Computed values

| formula | symmetry | system | functional | result |
|---|---|---|---|---|
| HfC | Fm-3m | on the lattice of TiC | AM05 | electronic density of states near the Fermi level (within about 0.2 eV) 0.122 states/eV per atom |
| CaCu5-type ThNi$_{5}$ | - | - | DFT (LDA) | electronic density of states near the Fermi level (within about 0.2 eV) 1.187 states/eV per atom; spin polarisation in the vicinity of the Fermi level -12.07 %; highest spin magnetic moment among all atomic sites 0.156 μB |
| LiPd$_{7}$ | Fm-3m, No. 225 | - | RPBE | electronic density of states near the Fermi level (within about 0.2 eV) 1.569 states/eV per atom |
| ZnBC | P-6m2, No. 187 | - | DFT (LDA) | electronic density of states near the Fermi level (within about 0.2 eV) 0.262 states/eV per atom; mean carrier speed at the Fermi energy 9.572 10⁵ m/s |
| osbornite (TiN) | - | - | DFT-PBEsol | electronic density of states near the Fermi level (within about 0.2 eV) 0.400 states/eV per atom; mean carrier speed at the Fermi energy 7.373 10⁵ m/s |
| AlV | P-6m2 | +0.75% biaxial strain in the (0001) plane | DFT-PBE | electronic density of states near the Fermi level (within about 0.2 eV) 0.702 states/eV per atom; strain-induced change in total energy 1.665 meV/atom; ⟨σ$_{∥}$⟩ (tension positive) 2.373 GPa |
| TaNb$_{3}$C$_{2}$N$_{2}$ | I4/mmm, No. 139 | - | DFT-PBEsol | electronic density of states near the Fermi level (within about 0.2 eV) 0.408 states/eV per atom |
| B2 ZrRu | - | (001) biaxial strain, ε = -1.2% | DFT-r2SCAN | electronic density of states near the Fermi level (within about 0.2 eV) 0.265 states/eV per atom; mean carrier speed at the Fermi energy 7.462 10⁵ m/s; strain-induced change in total energy 6.364 meV/atom; ⟨σ$_{∥}$⟩ (tension positive) -4.894 GPa |
| Co3NiSi4 | R3 | +2.4% uniaxial strain along [0001] | DFT-r2SCAN | electronic density of states near the Fermi level (within about 0.2 eV) 0.386 states/eV per atom |
| HfWO$_{4}$ | Cmmm, No. 65 | -1.5% (001) biaxial strain, out-of-plane dimension fixed | r²SCAN+rVV10 | electronic density of states near the Fermi level (within about 0.2 eV) 0.715 states/eV per atom |
| RuNi$_{3}$ | Pmmn, No. 59 | shear strain of +3.38% between the [001] and [100] directions | TPSS | electronic density of states near the Fermi level (within about 0.2 eV) 1.737 states/eV per atom |
| PtPd$_{3}$Ge$_{2}$Si$_{2}$ | Amm2, No. 38 | - | DFT-PBE | electronic density of states near the Fermi level (within about 0.2 eV) 0.231 states/eV per atom |
| NbSF$_{2}$ | P4/mmm, No. 123 | (001) biaxial strain, ε = -3% | DFT-PBE | electronic density of states near the Fermi level (within about 0.2 eV) 0.407 states/eV per atom; mean carrier speed at the Fermi energy 5.500 10⁵ m/s |
| Hg$_{5}$Sn | R32, No. 155 | - | optB88-vdW | electronic density of states near the Fermi level (within about 0.2 eV) 0.315 states/eV per atom |
| AgAuB2C2 | #164 | -1% isotropic strain within the (0001) plane | r²SCAN+rVV10 | electronic density of states near the Fermi level (within about 0.2 eV) 0.219 states/eV per atom |